Calculated properties

- La2FeRhGe4 in Amm2: DFT (r2SCAN) bulk modulus 94 GPa
- NbVZn4 in F-43m: DFT (r2SCAN) interband ε2 (3 eV) 17, interband ε2 (5 eV) 7.5
- NaYbCu₂F₈ in I422: DFT (r2SCAN) volume 12.0 Å³/atom
- NiRhSb6 in C2/m, 121Sb Mössbauer spectrum: r²SCAN+rVV10 mean isomer shift against InSb -1.01 mm/s